First-principles data

LDA gives orthorhombic SrCO₃ (#40) (remark: doubtful) a hole mass (harmonic mean over directions) of 2.886 m_e.
N12 gives tetragonal Rb₂TaSCl₅ (#107) (remark: doubtful) a hole mass (harmonic mean over directions) of 1.877 m_e.
MGGAC predicts that monoclinic YIn₂ScN₄ (#6) has a hole mass (harmonic mean over directions) of 1.609 m_e.
r2SCAN+D3(BJ) gives orthorhombic KCaClBr₂ (#63) a hole mass (harmonic mean over directions) of 1.373 m_e.